When Be substituting for C (Be_C) in 4H-silicon carbide (P6_3mc) (on the quasi-cubic site of C, net spin 3 μB at charge +1 and 2 μB at charge 0) is calculated with HISS (remark: one charge is never the lowest (negative U); the same atoms are lower as another defect; the spin is unsure; such barriers missed their lab check, and real ones can be far lower), the Marcus capture barrier (electron capture at charge +1) is 1.52 eV, the classical capture barrier from the configuration-coordinate curves (hole capture at charge 0) is 0.54 eV and the Marcus capture barrier (hole capture at charge 0) is 0.42 eV.
When W substituting for Ga (W_Ga) in beta-gallium oxide (on the Ga site with 6 O neighbours at a mean 2.00 Å, net spin 1 μB at charge +2 and 2 μB at charge +1) is calculated with DD-r²SCAN (remark: the carrier changes its orbital on the way; such barriers missed their lab check, and real ones can be far lower), the Marcus capture barrier (electron capture at charge +2) is 0.21 eV.
When As on Si's site next to a vacancy of O in α-quartz SiO2 (P3221) (net spin 0 μB at charge +1 and 1 μB at charge 0, in a metastable form at charge +1) is calculated with DD-r²SCAN (remark: one vibration describes it poorly; such barriers missed their lab check, and real ones can be far lower), the Marcus capture barrier (electron capture at charge +1) is 0.54 eV and the Marcus capture barrier (hole capture at charge 0) is 1.89 eV.
When a substitutional Nb dopant (Nb_Si) in silicon-I (net spin 0 μB at charge +1 and 1 μB at charge 0) is calculated with r²SCAN (remark: other motions may carry the capture; one vibration describes it poorly; such barriers missed their lab check, and real ones can be far lower), the Marcus capture barrier (electron capture at charge +1) is 0.06 eV.
When S substituting for O (S_O) in monoclinic hafnium oxide (P2_1/c) (on the O site with 3 Hf neighbours at a mean 2.08 Å, net spin 1 μB at charge +3 and 0 μB at charge +2) is calculated with HSE06 (remark: it has rearranged away from the named sites; one charge is never the lowest (negative U); such barriers missed their lab check, and real ones can be far lower), the Marcus capture barrier (electron capture at charge +3) is 2.32 eV.
When the Rh interstitial (Rh_i) in hexagonal gallium nitride (net spin 0 μB at charge +3 and 1 μB at charge +2) is calculated with r²SCAN (remark: such barriers missed their lab check, and real ones can be far lower), the Marcus capture barrier (electron capture at charge +3) is 0.42 eV, the classical capture barrier from the configuration-coordinate curves (hole capture at charge +2) is 0.01 eV and the Marcus capture barrier (hole capture at charge +2) is 0.01 eV.
When P on Si's site next to interstitial H in beta-Si3N4 (P63/m) (net spin 0 μB at charge +2 and 1 μB at charge +1, in a metastable form at charge +2) is calculated with DD-r²SCAN (remark: a lower electronic state was found; it has rearranged away from the named sites; one charge is never the lowest (negative U); the pair isn't bound at some charges; one vibration describes it poorly; from an extrapolated curve; such barriers missed their lab check, and real ones can be far lower), the Marcus capture barrier (electron capture at charge +2) is 0.01 eV and the Marcus capture barrier (hole capture at charge +1) is 0.00 eV.
We ran HISS on a substitutional Cr dopant (Cr_Ge) in diamond-cubic germanium (Fd-3m) (net spin 2 μB at charge 0 and 3 μB at charge -1) (remark: may be a broken-symmetry spin state; the carrier changes its orbital on the way; such barriers missed their lab check, and real ones can be far lower) and found that its Marcus capture barrier (electron capture at charge 0) is 0.41 eV and its Marcus capture barrier (hole capture at charge -1) is 0.19 eV.